DFT results

Compound & Functional & net change in energy since the start [eV] \\
\hline
Si: silicon with 1 C and 2 N added, and 1 Si removed, structure 8105ea & PBEsol & -1.60 \\